crystal  symmetry  method  ΔHf [eV per atom]
Ca3Ag2Zn  Cmmm  DFT-LDA  -0.3